Q: What does r²SCAN give for anatase hafnium dioxide (at 9 GPa) (remark: doubtful)?
A: The enthalpy relative to the fluorite structure is 118.0 meV/atom.

Task: estimate the r²SCAN result for anatase titanium(IV) oxide (I4_1/amd, No. 141) (at 6 GPa).
Answer: enthalpy relative to the fluorite structure -203.8 meV/atom